amorphous multicomponent oxide with In, Ga and Zn cations in a mole ratio of 1:4:1, Ga atom (with a share of the trapped electrons; neighbours O at 1.85, 1.86 and 1.89 Å; nearest metal In at 2.53 Å; 3.61 Å from the defect) at interstitial H (charge -1; as a hydroxyl; nearest metals Ga at 2.5 Å, Ga at 2.7 Å, In at 2.7 Å, In at 2.7 Å and Zn at 2.8 Å) | r2SCAN (remark: such values missed their lab check; a learned potential made the glass; metals trap two of the electrons, and in HSE06 such forms are almost never as stable as charge +1; includes a lasting rearrangement of the glass) | C_Q(⁷¹Ga): -10.4 MHz | EFG asymmetry parameter η: 0.66
amorphous In-Zn oxide (In:Zn = 1:2), O atom (of a hydroxyl; neighbours In at 2.12 Å (which has 6 O), In at 2.14 Å (6 O); H at 0.978 Å; 0.98 Å from the defect) at interstitial H (charge +1; as a hydroxyl; nearest metals Zn at 2.3 Å, In at 2.5 Å, In at 2.6 Å, In at 2.8 Å and In at 2.9 Å) | r2SCAN ΔSCF (remark: a learned potential made the glass; without the cell's charged background, about 0.2 eV higher per unit of positive charge) | ΔBE(O 1s) relative to the O mean in the defect-free film: 0.93 eV
antiferrodistortive STO, Ag_Ti defect, net charge -3 e | r2SCAN | ⟨q_Bader⟩ over 6 O atoms at 2.2 Å from the defect centre: -1.23 e | net Bader charge of one strontium atom located 3.3 Å from the centre of the defect: 1.61 e | ⟨q_Bader⟩ over 7 Sr atoms at 3.4 Å from the defect centre: 1.61 e | ⟨q_Bader⟩ over 6 Ti atoms at 3.9 Å from the defect centre: 2.24 e
COH/HfSi(210) adsorption system (Si-terminated surface, crystal axes chosen so that b < c < a) | rev-vdW-DF2 (remark: this method missed its lab check) | energy of formation from CH₄(g), H₂O(g) and H₂(g): 1.82 eV
Al(N(CH3)2)3 adsorbed on Al/Ni-terminated NiAl(110) precovered with 3.0 (EtCp) per nm², 1.64 nm² cell | rev-vdW-DF2 (remark: it may split as it lands) | Al–N bond distance in the adsorbate: 1.79 Å | C–N bond distance in the adsorbate: 1.45 Å
cubic ScAl in Pm-3m, isolated [110] wire in vacuum, 0.64 nm in diameter,, Al₄Sc₄ per period, 8 atoms in total | PBEsol on rescaled r2SCAN geometries (remark: this method missed its lab check on elements' work functions) | work function: 3.26 eV
cleavage of the Ga–N bond by aqueous OH⁻ in the GaF₂(H₂O)-NHGa(OH)₂(H₂O) cluster model of GaN, 3 extra explicit H2O, [etchant] = 1 M, hydrolysis pathway | PBE0-D3(BJ)/SMD//B3LYP-D4 (remark: this method missed its lab check; the change with temperature is unreliable; the metal has fewer neighbors than in many solids, so may react far more easily than its film; the metal may hold too few waters; ωB97M-V's barriers on metals are below measured ones; forms with a further bridge, which can be much lower, were left out) | log10 k (Eyring, per bond, k in s⁻¹, 80 °C, 1 M etchant): 5.5
decomposition of surface-bound SiH₃Cl to surface-bound SiH₂Cl and H on Si-terminated IrSi(011) (b < a < c) bearing an F precoverage of 5.1 per nm², periodic surface cell of 1.57 square nanometres | RPBE//rev-vdW-DF2 | activation energy of the reverse reaction from the separately adsorbed products: 1.05 eV
vacuum-separated Hf₀.₅Zr₀.₅O₂ (101) slab containing 5 cation planes and constructed from the tetragonal structure (space group P42/nmc), top and bottom each with 4 extra O as peroxide per 45 Å² cell, alternating atomic layers of Hf and Zr, (hkl) in the 3.6 × 3.6 × 5.2 Å setting | r2SCAN+rVV10 (remark: not checked against measurements; it may have no barrier to the lower form; only metastable) | surface energy (mean of both faces, relative to the crystal and free O2 at 0 K): 2.15 J/m^2 | energy above the monoclinic bulk (space group P21/c), with O₂ referenced to the free molecule at 0 K: 700.2 meV per cation | ΔE above the lowest-energy configuration found for the same film: 12 meV per cation | vacuum-level difference ΔE_vac between the two sides (absolute value): 0.06 eV
single Ni adatom at a close-packed step on vicinal Ta(110) | r2SCAN+rVV10 (remark: the program warned about an electronic state; the slab's magnetism may be an artefact) | step-foot site energy referenced to the terrace: -0.526 eV
adsorbate-free Mo(110), intact adsorbed H2Se, coverage = 0.89/nm2 | r2SCAN on r2SCAN+rVV10 geometries (remark: at best metastable, as a reacted form is lower) | WF after adsorption: 4.07 eV
a-InZnO (In:Zn = 2:1), In atom (bonded to 4 O; 3.05 Å from the defect) at an O vacancy holding two H (charge +2; as one H on metal and a hydroxyl; the missing O was bonded to 4 In; nearest metals In at 1.9 Å, In at 2.0 Å, In at 2.4 Å, In at 2.6 Å and In at 3.3 Å) | r2SCAN (remark: not checked against measurements; a learned potential made the glass; includes a lasting rearrangement of the glass; without the cell's charged background, about 0.2 eV higher per unit of positive charge; with the core hole its sign may differ) | In 1s binding energy shift in the initial-state approximation, relative to the In mean in the pristine film: 0.72 eV | In 1s binding energy shift in the initial-state approximation, relative to the same atom without the defect: 0.07 eV
hydroxylated monoclinic HfO2(-111), with 2.3 terminal OH and 2.3 bridging OH per nm², C atom (bonded to 3 H and Si; C-Si 1.85 Å) of intact adsorbed SiMe2Cl2, coverage 0.76 per nm² | r2SCAN ΔSCF on r2SCAN+rVV10 geometries (remark: not checked against measurements; partly dissociated, with a bond stretched by over 18%; at best metastable, as a reacted form is lower) | core-level C 1s binding-energy shift (relative to C bonded to 3 H and Si in gaseous SiMe2Cl2): -1.24 eV | initial-state part of the C 1s shift (relative to C bonded to 3 H and Si in gaseous SiMe2Cl2): -0.28 eV | final-state (screening) part of the C 1s shift (relative to C bonded to 3 H and Si in gaseous SiMe2Cl2): -0.96 eV
the aqueous cleavage of the Si-N bond of Si(NH2)(OH)2-NHSiH3 (a cluster model of silicon nitride) by OH⁻ with N(CH3)4⁺, 3 further explicit waters, etchant at 1 mol/L, its parts already together, associative path | r2SCAN-D4/SMD//B3LYP-D4 (remark: this method missed its lab check) | Gibbs energy ΔG of the post-reactive complex relative to the reactants at infinite separation (25 °C): -42.4 kJ/mol
W(CO)₆ (g) + 6 H₂O (g) = W (s) + 6 CO₂ (g) + 6 H₂ (g) | rev-vdW-DF2 (remark: this method missed its lab check, putting depositions too far uphill) | electronic energy change of the reaction, ΔE: 0.35 eV | free energy change of the reaction at 200 °C, 1 bar of each gas: -2.95 eV | free energy change of the reaction at 300 °C, 1 bar of each gas: -3.42 eV | free energy change of the reaction at 400 °C, 1 bar of each gas: -3.91 eV
amorphous Ga2O3, Ga atom (with a share of the trapped electrons; neighbours O at 1.89, 2.03, 2.04 and 2.10 Å; nearest metal Ga at 2.42 Å; 3.63 Å from the defect) at an O vacancy holding one H (charge -1; as H on metal; the missing O was bonded to 3 Ga; nearest metals Ga at 1.9 Å, Ga at 2.0 Å, Ga at 2.2 Å, Ga at 3.0 Å and Ga at 3.2 Å) | r2SCAN (remark: not checked against measurements; a learned potential made the glass; metals trap two of the electrons; without the cell's charged background, about 0.2 eV higher per unit of positive charge; with the core hole its sign may differ) | Ga 1s binding energy shift in the initial-state approximation, relative to the Ga mean in the pristine film: -0.56 eV | Ga 1s binding energy shift in the initial-state approximation, relative to the same atom without the defect: -0.52 eV